Computed values

- baddeleyite (ZrO2), hydrogen replacing oxygen (H_O), -1 charged defect at the triply coordinated oxygen position: DFT (r2SCAN) (remark: sensitive to a small gap between the defect's levels) minimum principal value of the onsite force-constant tensor Φii of the hydrogen atom 1.1 eV/Å², on-site force constant of H along the intermediate principal axis 4.7 eV/Å², H self-force constant along the stiffest principal axis 7.5 eV/Å²